First-principles data

In4AsSe3 (I4/mmm), (100) surface | r2SCAN | r²SCAN adsorption energy E_ads of molecularly adsorbed H2O -0.41 eV
K2NiF4-type Rb2ZnF4 (I4/mmm) | HSE06 | magnetic moment 0.0 Bohr magnetons per atom
Zn2MgP2 (No. 164) | HSE06 | calculated band-gap energy 1.2 eV
Hf4RhCu (Cmmm), (010) surface | r²SCAN+rVV10 | γ_surf 2.3 J m⁻²
Ru3Ta (No. 194), (30-31) facet | r2SCAN | γ_surf 2.8 J m⁻²
Rh2ThSi2 (No. 139), (1 0 5) facet | r2SCAN | γ_surf 1.7 J m⁻²
GaGeO3 (No. 162), start: r²SCAN | GW (G0W0 from r²SCAN) | calculated band-gap energy 4.7 eV
FeK2F5 (No. 12) | r²SCAN+U | calculated band-gap energy 4.0 eV
CoTbSi (No. 129) | r2SCAN (remark: 4f moments left out) | maximum atomic magnetic moment μ_max 0.91 μB | magnetization 0.00 T | spin polarization ratio at the Fermi energy (absolute value) 0.00 % | energy advantage of parallel spin alignment over the best alternative arrangement -15 meV per magnetic atom
CuErPbSe3 (No. 62) | HSE06 with spin-orbit coupling where it matters, averaged at 300 K, over all directions (remark: without spin-orbit coupling) | direction-averaged hole mass from HSE06 0.98 m_e
Os4Co3 (No. 166), (01-15) facet | r2SCAN | work function φ 4.7 eV
Ta4Nb4Ru (C2/m) | r2SCAN | crystal density 12.70 g/cm³ | energy above the convex hull of competing phases 9 meV per atom | crystal binding energy relative to isolated atoms 7.25 eV per atom | density of states at the Fermi energy 0.91 per eV per atom
MgS2C2N2 (No. 15), (1 0 0) facet | DD-RSH-CAM, as a correction to r²SCAN | depth of the DD-RSH-CAM conduction band minimum below the vacuum level 2.13 eV | IP (DD-RSH-CAM, most stable surface) 8.02 eV
Al8In8Zn7CdO32 (No. 42) | r²SCANh | calculated band gap in the presence of spin-orbit coupling 3.09 eV | crystal density 5.70 g/cm³ | energy above the convex hull of competing phases 98 meV per atom
Bi2HgPu (No. 123) | r2SCAN | magnetic moment 0.0 Bohr magnetons per atom
Bi2(SeO3)2(SeO4) (C2/c) | HSE06 | calculated minimum vertical gap between the valence and conduction bands 5.20 eV | crystal density 5.78 g/cm³ | energy above the convex hull of competing phases -22 meV per atom
InScTe3 (No. 36) | r²SCAN+rVV10 | V/N 33 Å³/atom
Ga2Ni9Fe (No. 123) | r2SCAN | calculated band-gap energy 0.0 eV
ZB InP, substitutional Ag impurity at the In site | the study of a defect (r²SCAN+rVV10, against HSE06's band edges, with one trapped carrier's self-interaction removed) | defect formation energy (DFE) with E_F at the center of the band gap, under defect-favoring growth conditions 1.80 eV
ZrScN2 (No. 123) | r²SCAN+rVV10 | crystal density 5.86 g/cm³ | energy above the convex hull of competing phases -7 meV per atom | crystal binding energy relative to isolated atoms 7.13 eV per atom | density of states at the Fermi energy 0.21 per eV per atom
InNi6Sc12 (No. 204) | r2SCAN | equilibrium crystal shape (ECS) elongation 1 | flatness of the equilibrium crystal shape 1 | mean surface energy of the equilibrium morphology 1.42 J m⁻² | 5 nm particle formation energy -0.172 eV per atom | Wulff shape sphericity Ψ 0.98 | proportion of the equilibrium crystal habit covered by {100} faces 21.1 %
GaPt3Na2 (No. 166) | r2SCAN | formation energy per atom -0.6 eV per atom
zinc blende GaAs (No. 216) | r²SCANh | magnetic moment 0.0 Bohr magnetons per atom
Mg8Au6Al (Pm-3m) | r2SCAN | G 28 GPa | Young's modulus E 75 GPa
Cu2MgSnSe4 (I-42m) | HSE06 | V/N 24 Å³/atom
InRb2Ge4As7 (No. 38) | HSE06 | calculated band-gap energy 0.0 eV
SrLaAl3O7 (Cmm2) | r2SCAN | V/N 14 Å³/atom
K2WO4 (C2/m) | r²SCAN+rVV10 | crystal density 4.36 g/cm³ | energy above the convex hull of competing phases -88 meV per atom | crystal binding energy relative to isolated atoms 5.48 eV per atom [experiment: density 4.208 g/cm³ (monoclinic)]
double perovskite BiLaSr2O6 | the study of doping limits (r²SCAN, against HSE06's band edges) | n-type doping limit below the conduction band minimum 1.13 eV | E_F − E_V at the p-type doping limit 1.66 eV
2H-NiBaO3, neutral O vacancy | r2SCAN | total magnetic moment change ΔM upon vacancy formation 0.00 μB
NaCl-type SnAs, (2 1 0) facet | r2SCAN | work function φ 4.5 eV
CoY2C (No. 71) | r²SCAN+rVV10 | magnetic moment 0.0 Bohr magnetons per atom